First-principles data

Task: estimate the DFT (PBEsol) result for Ga4Sc2La (space group Immm) (remark: without LO-TO splitting).
Answer: highest zone-center phonon frequency 244 cm-1

Task: estimate the DFT (PBEsol) result for Pd2PtCo3 (space group C2/m) (remark: without LO-TO splitting).
Answer: highest zone-center phonon frequency 250 cm-1